Calculations on C1 N1 Ta2 [P3m1] (-2% isotropic strain within the (0001) plane) with DFT (PBEsol) yield a minimum optical phonon frequency ω_min at the Γ point (imaginary modes negative) of 71.21 1/cm.